formula & symmetry & system & theory & remark & result \\
\hline
SrCu2O4 & Pmna & - & PET-OMAD-S (machine-learned potential) & - & softest optical mode frequency at q = 0 (negative if unstable) 61.14 cm-1; mean κ$_{lat}$ (T = 300 K) 7.254 W m⁻¹ K⁻¹; direction-averaged lattice contribution to the thermal conductivity at 300 K with every element isotopically pure 7.297 W m⁻¹ K⁻¹ \\
CsCl-type AlRh & - & - & r²SCAN-L & - & volume per atom 13.4 Å³ per atom \\
At$_{2}$Cl$_{2}$Cs$_{2}$Pb & No. 139 & +1% uniaxial strain along [110] & B3LYP & - & calculated electronic band gap 3.48 eV \\
TaSn3S5TeSe2 & Pm & - & r2SCAN & - & density of states within about 0.4 eV of the Fermi energy 0.202 states/eV per atom \\
Ti2MoPd3Ge3 & Amm2 & - & r2SCAN & doubtful & λ 0.806; 300 K electron mean free path 0.902 nm \\
Al$_{2}$N$_{5}$Sc$_{3}$ & No. 139 & - & PET-OMAD-S (machine-learned potential) & - & enthalpy of formation -1.67 eV per atom \\
Al$_{4}$S$_{7}$Sr & No. 15 & -1% uniaxial strain along [010] & HSE06 & - & calculated electronic band gap 3.88 eV \\
Ta2VSi2C5 & P3m1 & - & HSE06 & - & enthalpy of formation -0.03 eV per atom \\
Pb$_{3}$SeSn$_{2}$Te$_{4}$ & No. 160 & - & LDA & doubtful & conduction-band effective mass 0.12 mₑ \\
CuPt-ordered Ga2AsSb & R3m & +1.5% biaxial strain in the (0001) plane & r2SCAN & - & density of states within about 0.2 eV of the Fermi energy 0.019 states/eV per atom; strain energy E$_{s}$ 4.853 meV atom⁻¹; average in-plane normal stress (+ tensile, − compressive) 1.951 GPa \\
Ge$_{2}$LaPdSi & No. 107 & - & HSE06 & - & density of states within about 0.2 eV of the Fermi energy 0.216 states/eV per atom; G$_{VRH}$ 40.87 GPa; modulus of elasticity (Hill average) 108.4 GPa; elastic stiffness c11 137.9 GPa; elastic stiffness c12 99.29 GPa; elastic stiffness c13 77.79 GPa \\
GeSnSr$_{4}$ & No. 166 & - & HSE06 & - & calculated electronic band gap 0.81 eV \\
BeHg3S4 & I-42m & - & r²SCAN0+SOC & - & calculated electronic band gap 2.29 eV \\
AlGaMgSSeTe$_{2}$ & No. 1 & +1% biaxial strain in the (010) plane & r2SCAN & without LO-TO splitting & highest Γ-point phonon frequency 398 cm-1 \\
Al$_{3}$As$_{2}$GaSb$_{2}$ & No. 5 & - & B3PW91 & doubtful: it includes the strain energy of another functional's geometry & ΔE$_{mix}$ vs. I$\bar{4}$2d Al$_{2}$AsSb and I$\bar{4}$2d Ga$_{2}$AsSb 2.162 meV atom⁻¹ \\
monoclinic AlNbO$_{4}$ & No. 12 & +1.5% uniaxial strain along [010] & HSE06 & - & calculated minimum direct band gap 5.313 eV \\
Al$_{5}$InSb$_{6}$ & No. 21 & - & PET-OMat-S+D3(BJ) (machine-learned potential) & - & volume per atom 30.0 Å³ per atom \\
BaMg & No. 63 & - & PBEsol & - & volume per atom 40.2 Å³ per atom \\
CS$_{2}$ & No. 167 & at 8 GPa & rVV10 & - & volume per atom 18.0 Å³ per atom \\
Al$_{3}$Ca$_{2}$GaLa$_{2}$Si$_{4}$ & No. 8 & - & r2SCAN & - & volume per atom 22.6 Å³ per atom \\
Cu$_{3}$Ti & No. 139 & on the lattice of TiAl3 & r2SCAN & - & mean nearest-neighbor separation 2.703 Å; avg. NN distance at the Cu site (12 neighbors) 2.815 Å \\
Be$_{3}$HgS$_{3}$Se & No. 160 & +2% uniaxial strain along [11-20], other dimensions held & r2SCAN & - & mean nearest-neighbor separation 2.152 Å; smallest first-neighbour distance of sulfur 2.063 Å; longest S bond length in the first coordination shell 2.241 Å \\
SnGe2 & P-3m1 & +1% biaxial strain in the (0001) plane & HSE06 & - & density of states within about 0.2 eV of the Fermi energy 0.038 states/eV per atom; strain energy E$_{s}$ 2.195 meV atom⁻¹; average in-plane normal stress (+ tensile, − compressive) 1.296 GPa \\
CaAg5 & P6/mmm & - & r2SCAN & - & phonon-limited in-plane resistivity ρ$_{ab}$ at 300 K 9.519 μΩ cm; ρ$_{ph}$(300 K) along c 4.481 μΩ cm; λ 0.300; 300 K electron mean free path 16.25 nm \\